Computed values

MgLaSn2 (I-42m), Cd substituting for Mg, 1 in 8 | HSE | substitution energy 0.30 eV
orthorhombic Sr2Pt4Al3Si (C222), Cd substituting for Al (Cd_Al) (4-fold site), 1/9 substitution | HSE | substitution energy 1.00 eV
L12 TiIr3, Cr substituting for Ti (Cr_Ti), 1/8 substitution | GGA-PBEsol | substitution energy 1.98 eV
Rh2NiGa3 (P4/mmm), Zn substituting for Ga (14-fold site), 1 in 12 | vdW-DF2 (remark: doubtful: it includes the strain energy of another functional's geometry) | substitution energy -0.57 eV
body-centered cubic W, substitutional Ta dopant (Ta_W), 1/32 substitution | r2SCAN+rVV10 | substitution energy -0.55 eV
Ba3InSe4Br (Fmmm), I substituting for Br, 1 in 4 | r2SCAN+D3(BJ)-ATM | substitution energy 0.84 eV
rhombohedral Na3TeF (R-3m), Sb substituting for Te (Sb_Te), 1/7 substitution | SevenNet-0+D3(BJ) (machine-learned potential) | substitution energy 1.56 eV
rhombohedral RbCl (R3m), Br substituting for Cl (Br_Cl) (site 2 of 2), 1/14 substitution | DFT-LDA (remark: doubtful: it includes the strain energy of another functional's geometry) | substitution energy 0.30 eV